Simulation summary

## Sr2Fe3O3S2 (Pbam), neutral O vacancy (3-fold site), 40-atom cell
HSE03 results
net spin magnetization integrated over the cell: 46 Bohr magnetons
max. atomic spin moment m_s: 3.454 Bohr magnetons

## AuCu4Ag2In2 (C2/m)
DFT (PBEsol) results
remark: doubtful: the cell and its end members may not have kept one structure
E_mix (ref. AuAg6In2 and AuCu6In2, both C2/m): 32.92 meV per atom

## FeTi2O5 (P-1), neutral vacancy on the Ti sublattice, cell size N_atoms = 32
r2SCAN meta-GGA results
remark: doubtful: two programs disagree under PBEsol
calculated largest spacing between adjacent energy levels near the Fermi level: 1.515 eV
calculated energy of the lowest unoccupied state relative to the highest occupied state: 1.515 eV

## HgCN2 (P21/c), As substituting for N (3-fold site), 1 in 16
rVV10 results
calculated largest spacing between adjacent energy levels near the Fermi level: 1.537 eV
calculated energy of the lowest unoccupied state relative to the highest occupied state: 1.537 eV